Calculated properties

Cs3Au3Bi2 in #166 was studied in r²SCAN+rVV10, where its ⟨V_Bader⟩(Cs) equals 38.3 Å^3, its ⟨V_Bader⟩(Au) equals 31.5 Å^3 and its ⟨V_Bader⟩(Bi) equals 42.3 Å^3.
Within r2SCAN, Ba4TiN4 in P-1 is found to have a ⟨V_Bader⟩(Ba) of 26.2 Å^3, a ⟨V_Bader⟩(Ti) of 9.2 Å^3 and a ⟨V_Bader⟩(N) of 19.2 Å^3.
TiIr2Zn in #225 was studied in r2SCAN, where its ⟨V_Bader⟩(Ti) equals 8.4 Å^3, its ⟨V_Bader⟩(Ir) equals 19.0 Å^3 and its ⟨V_Bader⟩(Zn) equals 9.9 Å^3.
Within r2SCAN, BaPd3F9 in #20 is found to have a ⟨V_Bader⟩(Ba) of 25.3 Å^3, a ⟨V_Bader⟩(Pd) of 15.2 Å^3 and a ⟨V_Bader⟩(F) of 14.7 Å^3.
Pd2Ag3 in #11 was studied in r2SCAN, where its ⟨V_Bader⟩(Pd) equals 16.7 Å^3 and its ⟨V_Bader⟩(Ag) equals 16.4 Å^3.
Within r2SCAN, AuZn2Ga8 in #12 is found to have a ⟨V_Bader⟩(Au) of 22.3 Å^3, a ⟨V_Bader⟩(Zn) of 15.6 Å^3 and a ⟨V_Bader⟩(Ga) of 18.8 Å^3.
C6H5N3O2 in P212121 was studied in r²SCAN+rVV10, where its ⟨V_Bader⟩(C) equals 10.5 Å^3, its ⟨V_Bader⟩(H) equals 5.6 Å^3, its ⟨V_Bader⟩(O) equals 16.9 Å^3 and its ⟨V_Bader⟩(N) equals 8.9 Å^3.
Within r2SCAN, MgPd2Ag2 in C2/m is found to have a ⟨V_Bader⟩(Mg) of 5.7 Å^3, a ⟨V_Bader⟩(Pd) of 19.5 Å^3 and a ⟨V_Bader⟩(Ag) of 18.0 Å^3.
C7H7N5S in #15 was studied in r²SCAN+rVV10, where its ⟨V_Bader⟩(C) equals 9.2 Å^3, its ⟨V_Bader⟩(H) equals 5.1 Å^3, its ⟨V_Bader⟩(N) equals 13.4 Å^3 and its ⟨V_Bader⟩(S) equals 31.2 Å^3.
CuH8C10O4F6 in #2 was studied in r²SCAN+rVV10, where its ⟨V_Bader⟩(Cu) equals 11.3 Å^3, its ⟨V_Bader⟩(H) equals 5.9 Å^3, its ⟨V_Bader⟩(C) equals 8.0 Å^3, its ⟨V_Bader⟩(O) equals 14.9 Å^3 and its ⟨V_Bader⟩(F) equals 14.9 Å^3.
Within r2SCAN, Sc4Co2Au in #166 is found to have a ⟨V_Bader⟩(Sc) of 12.3 Å^3, a ⟨V_Bader⟩(Co) of 26.0 Å^3 and a ⟨V_Bader⟩(Au) of 26.6 Å^3.
Within r2SCAN, MoPd8Pt2 in #2 is found to have a ⟨V_Bader⟩(Mo) of 13.0 Å^3, a ⟨V_Bader⟩(Pd) of 14.7 Å^3 and a ⟨V_Bader⟩(Pt) of 16.9 Å^3.